{"compound": "6-layer stack of WS2 in AbA BcB CaC AbA BcB AbA stacking", "system": "bottom-up stacking notation, uppercase anions", "method": "r²SCAN+rVV10", "interplanar spacing across the van der Waals gap between layers 1 and 2 from the bottom [angstrom]": 3.130, "interplanar spacing across the van der Waals gap between layers 2 and 3 from the bottom [angstrom]": 3.119, "interplanar spacing across the van der Waals gap between layers 3 and 4 from the bottom [angstrom]": 3.118, "interplanar spacing across the van der Waals gap between layers 4 and 5 from the bottom [angstrom]": 3.119, "interplanar spacing across the van der Waals gap between layers 5 and 6 from the bottom [angstrom]": 3.131}